orthorhombic VAgCs₂S₄ [Fddd] by r²SCAN → calculated minimum vertical gap between the valence and conduction bands 1.79 eV